Simulation summary

[r2SCAN] monoclinic Ca3ZnGe3 (space group #12): ΔE_f = -0.68 eV/atom